First-principles data

At the RPBE level, diffusion of the pair of substitutional S and a vacancy on Al sites along the (211) twin boundary in θ-CuAl2 (remark: not checked against measurements) shows a point-defect segregation energy from bulk CuAl₂ (negative if exothermic) of -0.51 eV.